{"compound": "KNaPaBr₆", "space_group": "P-31c, No. 163", "method": "r²SCAN+rVV10 shifted to the HSE06 gap", "static index of refraction (electronic only)": 1.69, "clamped-ion dielectric permittivity ε(∞)": 2.84, "refractive index n (λ = 589 nm)": 1.71, "long-wavelength Δn": 0.005, "birefringence at 589 nm": 0.006, "Abbe number": 39}
{"compound": "Sc₂IrAl₃", "space_group": "P6₃/mmc, No. 194", "method": "r²SCAN", "calculated E_gap with SO coupling [eV]": 0.00}